Computed values

Q: What does LAK give for the (110) surface of MgHgSe2 in I-42d (10.6 Å film)?
A: The CBM depth below vacuum is 4.1 eV.

Q: What does HSE give for a Na$_2$TlAs(010) slab in P2$_1$/m, #11 (11.3 Å film)?
A: The CBM depth below vacuum is 2.7 eV.

Q: What does optB86b-vdW give for the (001) surface of SrSeO4 in I41/a (12.1 Å film)?
A: The CBM depth below vacuum is 3.5 eV.

Task: estimate the r²SCAN result for a SrCa$_2$Te$_3$(10$\bar{1}$0) slab in P$\bar{3}$m1, #164 (11.8 Å film).
Answer: CBM depth below vacuum 2.8 eV

Task: estimate the GGA-PBEsol result for a wolframite-type GaTaO$_4$(001) slab in P2/c, #13 (9.9 Å film).
Answer: CBM depth below vacuum 4.1 eV

Task: estimate the r²SCAN result for a PdTl$_2$F$_6$(10$\bar{1}$0) slab in P$\bar{3}$m1, #164 (10.2 Å film).
Answer: CBM depth below vacuum 5.0 eV

Q: What does r²SCAN give for a (11-20) film of KRhF6 (about 8 Å thick, with Br for the outermost F)?
A: The CBM depth below vacuum is 5.8 eV.

Q: What does r²SCAN give for Sb at the Sn position in a sheet of HfSnPtSe$_6$ (1 in 4)?
A: The CBM depth below vacuum is 5.4 eV.

Q: What does mTASK give for a SrS$_2$(010) slab in C2/c, #15 (11.2 Å film)?
A: The CBM depth below vacuum is 1.9 eV.

Task: estimate the HISS result for a LiBaInCl$_6$(11$\bar{2}$0) slab in P312, #149 (13.1 Å film).
Answer: CBM depth below vacuum 3.6 eV

Q: What does HSE give for a CsCaInBr$_6$(11$\bar{2}$0) slab in P312, #149 (7.2 Å film)?
A: The CBM depth below vacuum is 3.9 eV.

Q: What does MS0 give for a BaCuSF(100) slab in P4/nmm, #129 (16.1 Å film)?
A: The CBM depth below vacuum is 1.4 eV.

Task: estimate the r²SCAN result for a MgCu$_2$SiSe$_3$Te(010) slab in Cm, #8 (12.2 Å film).
Answer: CBM depth below vacuum 3.7 eV

Task: estimate the rVV10 result for a sheet of AsP$_3$ in Pm, #6 (3 layers) (remark: doubtful).
Answer: CBM depth below vacuum 4.3 eV

Q: What does r²SCAN give for a K$_2$CaSn$_2$S$_4$(010) slab in C2/m, #12 (6.0 Å film)?
A: The CBM depth below vacuum is 2.2 eV.

Q: What does r2SCAN+D3(BJ)-ATM give for a CsCdTlCl$_6$(11$\bar{2}$0) slab in P312, #149 (10.2 Å film)?
A: The CBM depth below vacuum is 5.2 eV.

Task: estimate the r²SCAN result for the (100) surface of YBiSe in P4/nmm (4.2 Å film).
Answer: CBM depth below vacuum 3.8 eV

Q: What does MVS give for a Ca$_2$MoN$_3$(100) slab in P$\bar{1}$, #2 (9.8 Å film)?
A: The CBM depth below vacuum is 1.5 eV.

Q: What does GGA-PBEsol give for a SrMgGe(001) slab in Pnma, #62 (8.5 Å film)?
A: The CBM depth below vacuum is 2.3 eV.

Task: estimate the TASK result for a (110) film of MgC$_2$ (about 14 Å thick, with Si for the outermost C).
Answer: CBM depth below vacuum 3.7 eV

Q: What does MS-PBEl give for a FrNaH$_2$(100) slab in P4/nmm, #129 (9.0 Å film)?
A: The CBM depth below vacuum is 0.7 eV.

Q: What does mBEEF give for a sheet of Hf2Se3Te in Pm (1 layer)?
A: The CBM depth below vacuum is 5.1 eV.

Q: What does WC give for a CsCNSe(010) slab in Pnma, #62 (12.7 Å film)?
A: The CBM depth below vacuum is 1.1 eV.

Q: What does HSE give for an ordered Ga$_{0.6}$Al$_{0.4}$As$_{0.6}$Sb$_{0.4}$(010) slab in Cm, #8 (6.2 Å film)?
A: The CBM depth below vacuum is 4.7 eV.